DFT results

free-standing (001)-oriented anatase TiO$_2$ film (I41/amd, 5 cation layers thick), bare by r2SCAN on r2SCAN+rVV10 geometries (remark: not checked against measurements) => surface energy per unit area (mean of both faces) 1.2 J/m^2, magnitude of the vacuum-level offset between the two faces 0.00 eV
a free-standing (101) film of 5 cation layers cut from tetragonal (P42/nmc) HfO2, indexed on a 3.6 × 3.6 × 5.2 Å cell, at +3% biaxial strain, bare, held to its symmetry by one-shot HSE06 on r2SCAN+rVV10 orbitals and geometries (remark: not checked against measurements; keeps its phase only while its symmetry is held) => surface energy per unit area (mean of both faces, relative to the equally strained crystal) 1.4 J/m^2, E$_{rel}$ (ref. bulk m-phase, P21/c, at zero strain) 614.7 meV per cation
freestanding ZrO$_2$ membrane with (101) faces and 8 cation layers, derived from the monoclinic P21/c polymorph, bare by PBEsol on r2SCAN+rVV10 geometries (remark: not checked against measurements) => surface energy per unit area (mean of both faces) 1.6 J/m^2, excess energy over the monoclinic bulk crystal (space group P21/c) 521.4 meV per cation, magnitude of the vacuum-level offset between the two faces 0.01 eV
freestanding Hf$_{0.5}$Zr$_{0.5}$O$_2$ membrane with (111) faces and 5 cation layers, derived from the monoclinic P21/c polymorph, Hf and Zr in alternate planes, with 3 HCl taken up on each face per 49 Å² cell by r2SCAN on r2SCAN+rVV10 geometries (remark: not checked against measurements) => surface energy per unit area (mean of both faces, relative to the crystal and free HCl at 0 K) 0.1 J/m^2, relative energy (references: bulk monoclinic P21/c and free HCl, 0 K) 16.5 meV per cation, ΔE per adsorbed HCl with respect to the clean film (negative when adsorption is favored) -1.382 eV
WSi$_2$(211) surface (I4/mmm, #139), outer planes as cut: Si/Si/W/Si at depths of 0.0/0.5/0.9/1.4 Å, axes: 3.2 × 3.2 × 7.9 Å by rev-vdW-DF2 (remark: not checked against measurements) => surface energy per unit area (at mid-range chemical potentials) 2.6 J/m^2, surface energy per unit area (Si-poor limit) 2.7 J/m^2, surface energy per unit area (Si-rich limit) 2.5 J/m^2
a free-standing (110) film of 5 cation layers cut from cubic (fluorite, Fm-3m) CeO2, bare by one-shot HSE06 on r2SCAN+rVV10 orbitals and geometries (remark: not checked against measurements) => surface energy per unit area (mean of both faces) 1.2 J/m^2, energy relative to the bulk cubic (fluorite, Fm-3m) phase 617.2 meV per cation
(11$\bar{2}$0)-cut slab of B4 (wurtzite, P63mc) ZnO with 14 cationic layers and vacuum on both sides, bare by LDA on r2SCAN+rVV10 geometries (remark: not checked against measurements) => surface energy per unit area (mean of both faces) 1.2 J/m^2, ΔE vs. bulk WZ (P63mc) 156.8 meV per cation, magnitude of the vacuum-level offset between the two faces 0.01 eV
Ni$_2$Si(111) surface (Pnma, #62), outer planes as cut: Ni2/Si/Si/Ni at depths of 0.0/0.2/0.4/1.0 Å, axes: 5.0 × 3.7 × 7.0 Å by rev-vdW-DF2 (remark: not checked against measurements) => surface energy per unit area (at mid-range chemical potentials) 2.4 J/m^2, surface energy per unit area (Si-poor limit) 2.3 J/m^2, surface energy per unit area (Si-rich limit) 2.4 J/m^2